Calculated properties

an SnS-type monolayer of SnGeTe2 (Ge and Te above, Sn and Te below), relaxed from a polar start by LDA (remark: not checked against measurements) -> a_armchair 4.385 Å, zigzag lattice constant 4.292 Å, out-of-plane distance Δz between the two surface atomic planes 3.03 Å, polar displacement of the metal atoms along the armchair direction 0.201 Å, 2D in-plane polarization Pin 236 pC/m, V(top vacuum) − V(bottom vacuum) -0.298 V
single layer of SnS-type SnSiSSe with Si and S in the upper sublayer and Sn and Se in the lower sublayer, polar initial guess, then relaxed by r2SCAN+rVV10 (remark: not checked against measurements; another form is lower than the polar one) -> a_armchair 4.904 Å, zigzag lattice constant 3.639 Å, out-of-plane distance Δz between the two surface atomic planes 2.77 Å, polar displacement of the metal atoms along the armchair direction 0.745 Å, 2D in-plane polarization Pin 530 pC/m, V(top vacuum) − V(bottom vacuum) -1.001 V